DFT results

Q: What does MS0 give for Ga₄N₃P in R3m?
A: The atomic volume is 13.3 Å^3/atom.